First-principles data

zircon (ZrSiO4), N–N complex (NO–NO), charge +1, spin 1/2, about C1 symmetry, nucleus: O with 1 Si at 1.62 Å and 2 Zr at 2.09 to 2.42 Å, 2.64 Å from the atom with the most spin by r2SCAN on HSE06 geometries (remark: a lower, rearranged state exists; in a test radical the isotropic part was over 25% off the all-electron value) => ¹⁷O isotropic hyperfine coupling constant -2.03 MHz, electron–nuclear dipolar coupling constant T for ¹⁷O (A∥ = A_iso + 2T) -5.24 MHz
GaAs, interstitial Mn diffusion, path: the lowest for long-range travel, charge +1 by r²SCAN => diffusion barrier 0.31 eV
hydroxylated α-Al2O3(0001), with 15.3 bridging OH per nm², band of the O-H stretch of OH bonded to two Al (the lower in wavenumber of 2 such; one mode per cell) at the reacting site before the step Ru(chd)(CO)3 → Ru(chd)(CO)2* + CO (chd = 1,3-cyclohexadiene), 1.4 nm² cell by r2SCAN+rVV10 => ⟨d⟩ of the stretching bonds 0.961 angstrom, bond-projected interatomic force constant in Cartesian coordinates 49.2 eV/Å²
unmodified NiAl (110) surface, ordered monolayer of the phosphonic acid C18H39O3P (R-PO(OH)2 → RPO3H* + ½ H2, R = octadecyl), surface density 3.46 molecules per nm², 2 in each cell by rev-vdW-DF2 (remark: this kind of calculation missed its lab check; such tilts were far too large) => average tail tilt angle from the surface normal 53.5 °